Computed values

| Crystal | Space group | System | Functional | Remark | Result |
|---|---|---|---|---|---|
| rutile TiO₂ | - | under +1.8% shear between [110] and [001] | PET-OMAD-S+D3(BJ) (machine-learned potential) | - | lowest zone-centre optic mode frequency (negative when imaginary) 58.22 cm⁻¹ |
| Pb₃MnSe₂Te₂ | Pm, monoclinic | - | GGA-PBEsol | not the ground state | largest on-site spin moment 4.148 μ_B |